Calculations on the Al 2p photoelectron line of Co2FeAl (P4/mmm) (reference: aluminium, in space group 225) with r2SCAN meta-GGA yield a binding energy EB (EF = 0) of 71.83 eV, a core-level binding energy shift of -0.87 eV, an initial-state contribution to the binding energy shift of -1.31 eV and a screening correction to the initial-state core-level shift of 0.44 eV.

Calculations on the Ga 2p3/2 photoelectron line of Nb5GaSb2 (I4/mcm) with HSE06 hybrid DFT yield a binding energy EB (EF = 0) of 1113.16 eV.

With r2SCAN meta-GGA, we obtain for the Sc 2p core level of ScAu3 (Pmmn) (reference: scandium, in space group 194) a binding energy EB (EF = 0) of 399.26 eV, a core-level binding energy shift of 0.96 eV, an initial-state contribution to the binding energy shift of 0.82 eV and a screening correction to the initial-state core-level shift of 0.14 eV.

With r2SCAN meta-GGA, we obtain for the Cu 2p photoelectron line of NiCu (P4/nmm) (reference: copper, in space group 225) a binding energy EB (EF = 0) of 932.65 eV, a core-level binding energy shift of -0.05 eV, an initial-state contribution to the binding energy shift of 0.01 eV and a screening correction to the initial-state core-level shift of -0.05 eV.